Calculated properties

* lone Co atom adsorbed on Ag(111) with both in-plane lattice constants expanded by 1.5%: r2SCAN+rVV10 adatom–Ag bond length (shortest) at the lowest-barrier diffusion transition state 2.50 Å, vertical distance above the clean surface's outermost atom at the saddle of the minimum-barrier hop 1.82 Å, Bader partial charge at the lowest-barrier hop's transition state 0.20 e, unsigned Hirshfeld spin moment of the adatom in the transition state for the easiest hop 2.16 μ_B
* (101)-oriented α-cristobalite SiO2 with a single-silanol surface concentration of 4.9 × 10¹⁴ cm⁻², C atom (in C4H9O2Sb; bonded to 3 H and C; one of 2 alike) of the adsorbed product of the step O-Sb(OEt)2* + H → O-Sb(OEt)(OCHMe)* + H2 (earlier: Sb(OEt)3 binds at O-H and loses OEt as EtOH), surface concentration Γ = 0.61 nm⁻²: r2SCAN ΔSCF on r2SCAN+rVV10 geometries (remark: its lab check passed, but had no case like this; the product may have lower forms; less sure, as electrons probably drifted into a level that the hole pulls down) EB(C 1s) (adsorbate-free surface E_vac = 0, calibrated to one experimental line) 290.19 eV
* Ru2Al3 (space group I4/mmm, no. 139), antisite disorder, chemical long-range order 0.00 (1 ordered, 0 random), started with aligned moments, no lattice vibrations, averaged over all directions, both spin channels combined as parallel resistors: r2SCAN + Kubo-Greenwood on PBEsol geometries (remark: not checked against measurements; spin mixing could raise it; the lattice partly rebuilt itself on relaxing; a cell changed shape, which a film might not allow; this functional tends to overestimate metals' moments; relaxed without spin) ρ0 225 μΩ·cm
* amorphous In-Ga oxide (In:Ga = 1:2), O atom (bonded to 1 In and 2 Ga; 2.44 Å from the defect) at interstitial H (charge +1; as a hydroxyl; nearest metals Ga at 2.4 Å, In at 2.6 Å, Ga at 3.1 Å, Ga at 3.2 Å and In at 3.2 Å): r2SCAN meta-GGA (remark: not checked against measurements; a learned potential made the glass; includes a lasting rearrangement of the glass; without the cell's charged background, about 0.2 eV higher per unit of positive charge; with the core hole its sign may differ) O 1s binding energy shift without final-state effects, relative to the O average in the defect-free film 0.15 eV, O 1s binding energy shift in the initial-state approximation, relative to the same atom without the defect -0.12 eV